Simulation summary

[r²SCAN] Ta₃WC₄ (space group C2/c), +1.6% uniaxial strain along [100]: density of states within about 0.4 eV of the Fermi level = 0.308 states/eV per atom
[PBE] CoNiO₂ (space group P2/m), -2% biaxial strain in the (010) plane: net magnetic moment = 0.00 μB/atom